α-quartz-type iron phosphate by r²SCAN+U shifted to the HSE06 gap -> refractive index at 589 nm (across c) 1.74, refractive index at 589 nm (along c) 1.77 [measured: FePO4 (phase not stated): refractive index 1.77 (at 589 nm, greatest principal value), refractive index 1.75 (at 589 nm, middle principal value)]
C3H4KN3O4 in C2/m by r²SCAN+rVV10 shifted to the HSE06 gap -> refractive index at 589 nm (at 24° from c) 1.45, refractive index at 589 nm (along b) 1.75, refractive index at 589 nm (at 37° from a) 1.81
trigonal O6Pu2Th in P-3m1 by r²SCAN shifted to the HSE06 gap -> refractive index at 589 nm (across c) 2.38, refractive index at 589 nm (along c) 2.21
trigonal F6TcTl2 in P-3m1 by r²SCAN shifted to the HSE06 gap -> refractive index at 589 nm (across c) 1.82, refractive index at 589 nm (along c) 1.79
monoclinic Cl7PuTl4 in C2/m by r²SCAN+rVV10 shifted to the HSE06 gap -> refractive index at 589 nm (at 18° from c) 1.87, refractive index at 589 nm (along b) 1.90, refractive index at 589 nm (at 31° from a) 1.92
tetragonal CH3O7PrS in P4_3 by r²SCAN+rVV10 shifted to the HSE06 gap -> refractive index at 589 nm (across c) 1.68, refractive index at 589 nm (along c) 1.66
tetragonal Ba4P4Ti in P4_2/nmc by r²SCAN+rVV10 shifted to the HSE06 gap -> refractive index at 589 nm (across c) 3.17, refractive index at 589 nm (along c) 3.70
Ag2CuMgF6 in P21/c by r²SCAN shifted to the HSE06 gap -> refractive index at 589 nm (along b) 1.59, refractive index at 589 nm (at 21° from a) 1.59, refractive index at 589 nm (at 16° from c) 1.62